Computed values

According to RPBE//rev-vdW-DF2, the reaction Ru(CH3)Cp(CO)2* → Ru(CH2)Cp(CO)2* + H* on Ru(0001) precovered with 10.1 O per nm² (1.59 nm² cell) (remark: any barrier to entering the layer is left out) has a transition-state energy referenced to the vapor-phase reactant of 1.90 eV.

At the r2SCAN+rVV10 level, CH4 adsorbed on zb-ZnS(110) with one H2S per top-layer Zn, 1/3 dissociated into SH and H (coverage 0.82 per nm², intact) shows an E_def(surface) of 0.00 eV, a deformation energy of the adsorbate of 0.00 eV, an interaction energy of adsorbate and substrate frozen in their adsorbed geometries of -0.18 eV, a ΔE_c,nl on adsorption (nonlocal dispersion term) of -0.11 eV, a ΔE_ZPE on adsorption of 0.03 eV and a maximum harmonic frequency of the adsorbate of 3150 cm⁻¹.

According to RPBE, W self-diffusion along the Σ9 (221)[1-10] symmetric tilt grain boundary in bcc W (remark: the same calculation in r2SCAN missed its lab check; may depend on the cell's width) has a W self-interstitial atom formation energy of 0.74 eV.

At the PBEsol on HSE06 geometries level, Hg substituting for Mg in MgO [#225] (charge -1, spin 1/2, about Oh symmetry, nucleus: Mg with 6 O at 2.10 to 2.11 Å, 5.15 Å from the atom with the most spin, mean of 24 alike) shows a ²⁵Mg NQCC of 0.43 MHz and a Voronoi spin population of the atom of 0.001 electrons.

According to HSE06, oxygen interstitial (O_i) in amorphous Ga-Zn oxide with Ga:Zn = 5:1 (Fermi level at the conduction band minimum, against ½O2) (remark: a learned potential made the glass; not checked against measurements, and a related check on crystals missed) has a σ of the defect formation energy E^f over all sampled sites for q = 0 of 0.24 eV and a σ of the defect formation energy E^f over all sampled sites for q = -2 of 0.38 eV.

At the PBE0-D3(BJ)//ωB97X-D3(BJ) level, the reactant complex of the gas-phase oxidative addition Rh(EtCp)(CO) + H2S → RhH(EtCp)(SH)(CO) (singlet) (remark: not checked against measurements) shows a 298 K enthalpy referenced to the isolated reactants of -134.4 kJ mol⁻¹.

According to HSE06, a Zr–Ca defect pair (Zr_Al–Ca_Al) in sapphire (Al2O3) (charge -1, spin 1/2, about C3 symmetry, nucleus: O with 2 Al at 1.81 to 1.82 Å, 1 Zr at 2.14 Å and 1 Ca at 2.29 Å, 2.14 Å from the atom with the most spin, mean of 3 alike) has a ¹⁷O isotropic hyperfine coupling constant of -1.34 MHz, an electron–nuclear dipolar coupling constant T for ¹⁷O (A∥ = A_iso + 2T) of -3.00 MHz, a ¹⁷O nuclear quadrupole coupling e²Qq/h of -3.51 MHz, a η_Q of 0.51, a Voronoi spin population of the atom of 0.033 electrons and a l = 1 component of the spin population in the atom's PAW sphere of 0.007 electrons.

At the RPBE//rev-vdW-DF2 level, the Al(C2H5)2* + CuI* → Al(C2H5)2I* + Cu* reaction on the θ phase of CuAl2, (101) surface, Al/Cu-terminated shows a barrier height from the separately adsorbed reactants of 0.20 eV.

At the rev-vdW-DF2 level, Cl/GaN(10-10) (single adatom, bare surface) (remark: the same calculation in r2SCAN+rVV10 missed its lab check on barriers) shows an E_d (hopping, second easiest direction) of 1.331 eV.

According to PBE0-D3(BJ)/SMD//B3LYP-D4, the Ge(SiH3)(OH)2-H + H2O2 reaction (aqueous Ge-H oxidation, cluster model of SiGe) (3 further explicit waters, etchant at 1 mol/L, multistep oxidation) (remark: this method missed its lab check; the change with temperature is unreliable; ωB97M-V's barriers for Ge and SiGe are far above those from measured etch rates) has a log10 of the per-bond transition state theory rate in s⁻¹ at 80 °C in 1 M etchant of -8.5.

At the binary-encounter-Bethe (BEB) theory on G0W0 levels//ωB97X-D3(BJ) level, gaseous SiMe2 (name: dimethylsilicon) (remark: not checked against measurements) shows a Maxwellian-averaged ionization rate coefficient at an electron temperature of 2 eV of 5.8e-16 m³/s, a Maxwellian-averaged ionization rate coefficient at an electron temperature of 3 eV of 3.6e-15 m³/s, a Maxwellian-averaged ionization rate coefficient at an electron temperature of 5 eV of 1.9e-14 m³/s and a Maxwellian-averaged ionization rate coefficient at an electron temperature of 10 eV of 8.6e-14 m³/s.

At the LAK on r2SCAN geometries level, a Zn atom (bonded to 4 O; 3.48 Å from the defect) at an O vacancy (charge +2; the missing O was bonded to 3 In; nearest metals In at 2.3 Å, In at 2.4 Å, In at 2.5 Å, Zn at 3.2 Å and In at 3.4 Å) in amorphous indium gallium zinc oxide with an atomic ratio of In:Ga:Zn = 2:1:2 (remark: such values missed their lab check; a learned potential made the glass; includes a lasting rearrangement of the glass) shows a C_Q(⁶⁷Zn) of -18.9 MHz.